DFT results

At the MS-B86bl level, MgScCu4 (F-43m) shows a volume of 14.5 Å³/atom.

At the DFT (r2SCAN) level, Pt5InGe (P4/mmm) shows a resistivity at 300 K of 16.2 μΩ cm.

At the PET-MAD-S 1.6 (machine-learned potential) level, Rb4AuCl3 (Pm-3m) shows a lowest optical phonon at the zone centre (negative if imaginary) of 30.85 cm⁻¹.

At the AM05 level, Ru10SiGe (C2/m) (remark: doubtful: it includes the strain energy of another functional's geometry) shows a formation energy of 0.02 eV/atom.

According to SOGGA11, zinc-blende MgSe (F-43m) (+0.8% biaxial strain in the (001) plane) (remark: doubtful: the cells may be in different spin or electronic states, so their differences needn't come from the stated change) has a volume of 28.2 Å³/atom.

At the DFT (PBEsol) level, LiAg2NbSe2S2 (P2) (remark: doubtful) shows an electron effective mass of 1.13 m_e.

According to PET-MAD-S 1.6 (machine-learned potential), Pb3SnS4 (R-3m) (at 2 GPa) (remark: without LO-TO splitting) has a highest zone-center phonon of 255 cm-1.

At the DFT (PBEsol) level, BaRh2Sb (R-3m) shows a resistivity times mean free path, ρλ (mean over directions) of 21.25 10⁻¹⁶ Ω m², a resistivity times mean free path, ρλ (in the basal plane) of 16.09 10⁻¹⁶ Ω m², a Poisson's ratio (Hill average) of 0.332, a longitudinal speed of sound in a polycrystal of 3.598 km/s, a transverse speed of sound in a polycrystal of 1.804 km/s and an elastic Debye temperature of 209.0 K.

According to PET-OMat-S (machine-learned potential), In3Ga4SbAs6 (Cm) has an elastic Debye temperature of 261.1 K.

At the HISS level, Fe3In (Pm-3m) (remark: without LO-TO splitting) shows a highest zone-center phonon of 241 cm-1.

At the PET-OMat-S (machine-learned potential) level, Cr2AlB (P63/mmc) shows a volume of 11.4 Å³/atom.

According to TM, Sr3Al2S6 (I4/mmm) has a volume of 22.9 Å³/atom.